Computed values

HISS run on monoclinic HfO2 (P21/c), vacancy of O next to interstitial H, on the O site with 3 Hf neighbours at a mean 2.08 Å, net spin 0 μB at charge +3 and 1 μB at charge +2 (remark: one charge is never the lowest (negative U); the pair isn't bound at some charges; the host also self-traps holes; such values missed their lab check) finished: vertical emission energy for radiative hole capture at charge state +2 = 2.78 eV, vertical photoionization energy for hole emission from charge state +3 = 5.49 eV